{"formula": "Y2CoAl8", "sg": "P4/mmm", "case": "on the lattice of Y2CoGa8", "xc": "GGA-PBEsol", "density of states within about 0.4 eV of the Fermi energy [states/eV per atom]": 0.314}
{"formula": "zirconium titanium tin sulfide ZrTi2SnS8", "sg": "C2/m, no. 12", "case": "uniaxial strain ε = +3% along [100]", "xc": "PBE+D3(BJ)", "density of states within about 0.4 eV of the Fermi energy [states/eV per atom]": 0.146, "strain energy per atom [meV/atom]": 1.550, "applied uniaxial stress (σ > 0 for tension) [GPa]": 0.906}
{"formula": "CoPtCu", "sg": "P3m1", "xc": "GGA-PBE", "remark": "not the ground state", "density of states within about 0.4 eV of the Fermi energy [states/eV per atom]": 1.042, "highest spin magnetic moment among all atomic sites [Bohr magnetons]": 1.898}
{"formula": "Mo3ReS8", "sg": "Imm2", "case": "+2.4% uniaxial strain along [100]", "xc": "GFN1-xTB (tight binding)", "remark": "doubtful: it relaxed to a cell whose proportions differ from the given one's by over 8%", "density of states within about 0.4 eV of the Fermi energy [states/eV per atom]": 0.224, "strain energy per atom [meV/atom]": 3.571, "applied uniaxial stress (σ > 0 for tension) [GPa]": 2.622}
{"formula": "Hf3NbO8", "sg": "Cmmm", "xc": "r²SCAN", "density of states within about 0.4 eV of the Fermi energy [states/eV per atom]": 0.410}
{"formula": "intermetallic TaZn2", "sg": "P6_3/mmc, no. 194", "case": "(0001)-plane biaxial strain: +1%", "xc": "GGA-PBE", "remark": "doubtful", "density of states within about 0.4 eV of the Fermi energy [states/eV per atom]": 0.505}
{"formula": "copper aluminum sulfide Cu3Al2S6", "sg": "R3, no. 146", "xc": "GGA-PBEsol", "density of states within about 0.4 eV of the Fermi energy [states/eV per atom]": 0.517}
{"formula": "hexagonal Mg2Ni", "sg": "P6222", "xc": "PW91", "density of states within about 0.4 eV of the Fermi energy [states/eV per atom]": 0.493}
{"formula": "hafnium titanium niobium nitride Hf2TiNb3N6", "sg": "P3m1, no. 156", "case": "uniaxial strain ε = -1.5% along [11-20]", "xc": "DFT-LDA", "density of states within about 0.4 eV of the Fermi energy [states/eV per atom]": 0.398, "strain energy per atom [meV/atom]": 2.471, "applied uniaxial stress (σ > 0 for tension) [GPa]": -4.627}
{"formula": "W2Re2S3Se5", "sg": "P3m1", "xc": "PBE+D3(BJ)", "density of states within about 0.4 eV of the Fermi energy [states/eV per atom]": 0.446}
{"formula": "intermetallic WAl5", "sg": "P6_322, no. 182", "xc": "GGA-PBE", "density of states within about 0.4 eV of the Fermi energy [states/eV per atom]": 0.178, "shear modulus (VRH average) [GPa]": 100.8, "isotropic Young's modulus in the Voigt–Reuss–Hill (VRH) scheme [GPa]": 239.1, "elastic stiffness constant C11 [GPa]": 246.8, "elastic stiffness constant C12 [GPa]": 61.69, "elastic stiffness constant C13 [GPa]": 59.94}
{"formula": "GaBNAs", "sg": "P3m1", "xc": "LDA+SOC", "density of states within about 0.4 eV of the Fermi energy [states/eV per atom]": 0.252}